Computed values

Al4AsP3 (P-43m) by PET-OMat-S (machine-learned potential) => ΔH_f -0.6 eV/atom
tetragonal Ca1 Cu2 Si1 Te4 (I-42m, no. 121) by PBEsol => ΔH_f -0.3 eV/atom
AuAlBr4 (Cmmm) by PET-OMAD-S+D3(BJ) (machine-learned potential) => ΔH_f -0.8 eV/atom
cubic Ba1 Mg1 O6 Ti1 Zr1 (F-43m, no. 216) by rSCAN (remark: doubtful: it includes the strain energy of another functional's geometry) => ΔH_f -3.1 eV/atom
hexagonal C1 N1 Nb1 Ti1 (P-6m2, no. 187) by PBE => ΔH_f -0.9 eV/atom
orthorhombic Cs1 K5 S6 (Amm2, no. 38) by r²SCAN (remark: doubtful: it includes the strain energy of another functional's geometry) => ΔH_f -1.1 eV/atom
rock-salt cadmium sulfide by MACE-MPA-0+D3(BJ) (machine-learned potential) => ΔH_f -0.6 eV/atom [observed: CdS (P63mc): formation enthalpy -144 kJ/mol (298 K)]
rhombohedral ordered AlP₀.₆As₀.₄ (R3m, no. 160) by PBE (remark: doubtful: it includes the strain energy of another functional's geometry) => ΔH_f -0.6 eV/atom
SnSiO4 (R-3m) by PBEsol (remark: doubtful: it includes the strain energy of another functional's geometry) => ΔH_f -1.8 eV/atom
trigonal S3 Se3 Sn4 Te2 (P3m1, no. 156) by PBE+D3(BJ) => ΔH_f -0.2 eV/atom
orthorhombic zirconium diselenide (Pca2₁, no. 29) by r²SCAN => ΔH_f -1.4 eV/atom
rhombohedral Bi1 Li1 O2 (R-3m, no. 166) by SevenNet-l3i5 (machine-learned potential) => ΔH_f -1.3 eV/atom
tetragonal Ni2 Sb2 Sr1 (P-4m2, no. 115) by PBE => ΔH_f -0.2 eV/atom
Ga2B2N3Sb (Pmm2) by rSCAN (remark: doubtful: it includes the strain energy of another functional's geometry) => ΔH_f -0.2 eV/atom
rhombohedral ordered Mg₃P₀.₅As₁.₅ (R-3m, no. 166) by SevenNet-0 (machine-learned potential) => ΔH_f -0.5 eV/atom
TaSnSe4 (P2/m) by rSCAN (remark: doubtful: it includes the strain energy of another functional's geometry) => ΔH_f -0.6 eV/atom